Computed values

* CoAl (space group Pm-3m), slip by 1/2[1-11] on (110): r2SCAN meta-GGA (remark: not checked against measurements) unstable stacking fault energy (also relaxed sideways) 1493 mJ/m², fraction of the slip at the energy's maximum (also relaxed sideways) 0.5